Task: estimate the DFT-r2SCAN result for the NiSi₂/C/NiSi₂ stack (fluorite (111) leads, both Si-terminated, 8 C atoms/nm²) (bottom layer named first, in-plane close-packed rows parallel, upper lead aligned with lower lead) (remark: an idealized interface; a lower structure may exist).
Answer: mean Bader charge of the interlayer's C atoms -1.27 e, shortest C-Si distance 1.81 Å and shortest C-Ni distance 1.88 Å

Q: What does HSE06-D3(BJ)//r2SCAN+rVV10 give for the reaction InCH3(g) → InCH3* (adsorption of a growth species) on clean GaN(0001)-(2×2) with Ga adatoms (periodic surface cell, 1.05 nm²) (remark: not checked against measurements)?
A: The adsorption energy (negative if bound) is -2.68 eV.

Q: What does DFT-PBEsol give for Agᵢ migration in zincblende Si₀.₅Ge₀.₅ (an ordered alloy, path: the lowest for long-range travel, charge +1) (remark: not checked against measurements)?
A: The lowest principal value of the saddle's elastic dipole less the ground state's orientation average (positive if it expands the crystal) is -1.4 eV, the middle principal value of the saddle's elastic dipole less the ground state's orientation average (positive if it expands the crystal) is 3.1 eV and the highest principal value of the saddle's elastic dipole less the ground state's orientation average (positive if it expands the crystal) is 3.1 eV.

Task: estimate the DFT-r2SCAN result for a complex of a hydrogen interstitial and the oxygen self-interstitial in β-Ga₂O₃ (charge +1, at a 3-fold site of O, C1 symmetry, local vibrational mode: the 3rd highest of 4, mainly a stretch of O-O).
Answer: share of the mode's kinetic energy (on the defect's O) 0.52, share of the mode's kinetic energy (on an O 1.43 Å from the defect's O) 0.45 and share of the mode's kinetic energy (on the defect's H) 0.03

Task: estimate the r2SCAN+rVV10 result for EtOH adsorbed on bare NiSi(010), in the setting Pnma, whose b is the shortest axis (undissociated, 0.89 molecules/nm²) (remark: not checked against measurements; the thin slab distorts; the surface is metastable, as it has a lower form).
Answer: adsorption energy (negative if bound) -1.20 eV

Task: estimate the DFT-r2SCAN result for Cu3Au-type Pt₃Sc (after r2SCAN structural relaxation).
Answer: product ρλ of resistivity and mean free path (constant mean free path) 10.2 ×10⁻¹⁶ Ω m²

Task: estimate the r2SCAN+rVV10 result for (Ga, Sc)-codoped Hf₀.₅Zr₀.₅O₂ in the antipolar Pbca structure (3.12% and 3.12% cation substitution, respectively, with compensating vacancies at 1.56% of O sites) (σ = 0, single SQS configuration, Hf₁₅Zr₁₅GaScO₆₃) (remark: not checked against measurements).
Answer: shortest edge of the pseudocubic cell 5.008 Å, middle edge of the pseudocubic cell 5.068 Å and longest edge of the pseudocubic cell 5.226 Å

Task: estimate the rev-vdW-DF2 result for an ordered monolayer of the amine C8H19N (R-NH2 → RNH2*, R = octyl) on clean (001) surface of monoclinic HfO₂ (packing density 3.79 molecules/nm², 1 per supercell).
Answer: number of gauche bonds in the tails 0 per cell, mean number of bonds to the surface 1 per molecule and bond length from the molecule's N to the surface's Hf 2.34 Å

Q: What does HSE06 (relaxed in HSE06) give for STHs (O-O peroxide defect, q = +2) in a-In-Zn-O (In/Zn = 1/2) (remark: a learned potential made the glass; not checked against measurements, and a related check on crystals missed)?
A: The standard deviation over sites at the top of the valence band of the effective correlation energy U is 0.23 eV.

Task: estimate the ωB97M-V//ωB97X-D3(BJ) result for gaseous FeI(CO)3 (name: tricarbonyliodoiron) (remark: a ground state's spin is unsure).
Answer: change in the cation's energy on relaxing from the neutral's geometry -0.72 eV

Task: estimate the r2SCAN-D4//ωB97X-D3(BJ) result for the gas-phase dissociative electron attachment e⁻ + Mo(EtCp)2 → Mo(EtCp) + EtCp⁻ (remark: not checked against measurements).
Answer: thermochemical threshold energy at 0 K 3.60 eV

Q: What does LC-ωPBE-D3(BJ)/SMD//B3LYP-D4 give for the aqueous cleavage of the Si-N bond of Si(NHSiH3)3-NH2 (a cluster model of silicon nitride) by F⁻ with NH4⁺ (3 further explicit waters, etchant at 1 mol/L, its parts already together, associative path) (remark: this method missed its lab check; the change with temperature is unreliable; ωB97M-V's Si-N barriers are far below those from measured etch rates)?
A: The log10 of the Eyring rate per bond in s⁻¹ (80 °C, 1 mol/L of preassociated etchant) is 4.2.